First-principles data

isolated slab with 4 metal-atom layers built from bulk ferroelectric Pca21 Hf0.5Zr0.5O2 in the (011) orientation, polar axis: c, ordering: alternate Hf and Zr planes, cell area: 37 Å², adsorbed per face: 3 H2O/cell, positive-to-negative face transfer: 1 H⁺/cell by HSE06 on r2SCAN+rVV10 geometries (remark: not checked against measurements; the bare film is only metastable) => energy change from the bare film (per cell, taking up H2O, negative if favorable) -8.111 eV